Computed values

vdW-DF2 run on orthorhombic manganese tetraboride (MnB4) (Pnnm), ε_[100] = +2.25%, uniaxial finished: reflectance at 589 nm = 46.58 %, refractive index n (λ = 589 nm) = 4.719, imaginary part of the refractive index at 589 nm = 1.622, refractive index n (λ = 193 nm) = 2.134, imaginary part of the refractive index at 193 nm = 1.926
PET-OMAD-S (machine-learned potential) run on orthorhombic AlIn4P3As2 (Imm2) finished: lowest zone-center optical phonon frequency (negative if imaginary) = 46.18 1/cm
PET-OMat-S (machine-learned potential) run on YAg4Ga (Cmmm) finished: shear modulus (VRH average) = 26.32 GPa, Young's modulus (Voigt–Reuss–Hill average) = 70.80 GPa, Poisson's ratio (Hill) = 0.345, polycrystalline longitudinal sound velocity = 3.705 km/s, shear sound speed (polycrystalline) = 1.802 km/s, elastic-constant Debye temperature T_D = 221.5 K
r2SCAN meta-GGA run on orthorhombic PbSi2Ge3 (C222) finished: relative energy vs. C2221 ordering = 19.24 meV per atom